Simulation summary

We ran r2SCAN on ZrTiVMn3 (R3m) and found that its formation energy is -0.17 eV/atom.